Simulation summary

crystal & space group & case & theory & remark & result \\
\hline
Be-substituted wurtzite ZnO (8.33% cation-site substitution) & - & (0001) film, ε$_{xx}$ = ε$_{yy}$ = -1%, single SQS cell (Zn$_{44}$Be$_{4}$O$_{48}$), lowest unconstrained switching pathway found, 48 f.u. switched & HSE06 on r2SCAN+rVV10 geometries & not checked against measurements & ΔE$_{sw}$ (switching barrier) 55.2 meV per formula unit \\
a shorted capacitor of polar (Pca21) Hf0.5Zr0.5O2 (001) between RuAl(110) electrodes & - & 8 cation planes thick, ordered alloy, CsCl-type RuAl strained to fit the film, abrupt single-domain model, polarization counted from cubic fluorite, with 1/2 O removed and 1/2 N added for each outermost cation at its top interface, polarized toward the top interface & PBEsol on r2SCAN+rVV10 geometries & the same calculation in HSE06 missed its lab check & n-type Schottky barrier with polarisation pointing away from the interface 1.38 eV; Φ$_{n}$ (P pointing toward the interface) 1.42 eV; hole barrier height for polarization directed away from the interface 2.66 eV; depth of the valence-band maximum below the electrode Fermi level (P toward the interface) 2.62 eV \\
WF$_{6}$ on bare WC(0001) (W termination) & - & molecular adsorption, coverage 1.14 nm⁻² & r2SCAN+rVV10 & at best metastable, as a reacted form is lower in r2SCAN+rVV10 & deformation energy of the substrate 0.25 eV; molecular deformation energy on adsorption 2.84 eV; adsorbate-slab interaction energy, excluding deformation energies -4.92 eV; nonlocal correlation contribution to the adsorption energy (dispersion) -0.53 eV \\
pre-reaction complex of the gas-phase protolysis MoBr$_{4}$ + HN(CH$_{3}$)$_{2}$ → Mo(N(CH$_{3}$)$_{2}$)Br$_{3}$ + HBr & - & triplet state & ωB97X-D3(BJ) & - & relative entropy at 298 K and 1 bar (vs. separated reactants) -168.4 J/(mol K); Σq_Hirshfeld (atoms of reactant 1) -0.18 e; α minus β electron population on the first reactant's atoms 1.96 \\
a-In-Ga-O (cation ratio In:Ga = 1:2) & - & O atom (neighbours Ga at 1.84 Å (which has 4 O), Ga at 1.87 Å (4 O), Ga at 1.88 Å (4 O)), non-defective cell, melt-quench realization 1, spectrum broadened by 1 eV, photon energies calibrated using the experimental ZnO peak & r2SCAN with a full core hole & not checked against measurements; a learned potential made the glass & maximum cross-section σ$_{max}$ of the 1st of 3 O K-edge absorption peaks 0.98 Mb; O K-edge XAS intensity at the top of peak 2 of 3 (as a cross section) 1.32 Mb; oxygen K-edge X-ray absorption cross section at peak 3 of 3 0.42 Mb \\
zinc-blende GaAs & F-43m & Pt on Ga's site, charge -2, spin 1/2, about Cs symmetry, nucleus: As with 4 Ga at 2.45 to 2.47 Å, 6.1 Å from the atom with the most spin, mean of 2 alike & DD-PBE0 on HSE06 geometries & the isotropic part lacks core polarization & ⁷⁵As isotropic hfcc 46.8 MHz; axial component T of the As-75 hyperfine tensor (A∥ = a$_{iso}$ + 2T) 8.49 MHz \\
O-site vacancy in 5:1 In:Sc amorphous oxide (cation atomic ratio) & - & E$_{F}$ at the CBM, referenced to ½O$_{2}$ & hybrid DFT (HSE06) & a learned potential made the glass; not checked against measurements; at some sites another trap is over 1 eV lower & site-to-site standard deviation of the formation energy in charge state 0 0.67 eV \\
gaseous MnCp(CO)(NH3) & - & name: ammine(carbonyl)(cyclopentadienyl)manganese & ωB97M-V//ωB97X-D3(BJ) & not checked against measurements; spin-contaminated & vertical detachment energy of the anion (weakly bound fragments) 1.09 eV \\